Simulation summary

With PBEsol on r²SCAN+rVV10 geometries, we obtain for a free-standing (001) slab of polar orthorhombic (Pca21) Hf0.5Zr0.5O2 with 6 cation layers (polar axis c, Hf and Zr in alternate planes, 1×2 cell, with 2 × (OH⁻ added on the positive face and H⁺ added on the negative face), doped with 1 Ta for Hf and 1 N for O per 53 Å² cell, dopants in the outermost cation layer at the polarization's negative face) (remark: the same calculation in r2SCAN+rVV10 missed its lab check) a segregation energy relative to the film midplane, with E_seg < 0 meaning segregation is favourable of -0.994 eV per Ta.